DFT results

formula  symmetry  functional  remark  formation enthalpy [eV per atom]
ZrTiWSi6  P2  DFT (LDA)  doubtful: it includes the strain energy of another functional's geometry  -0.55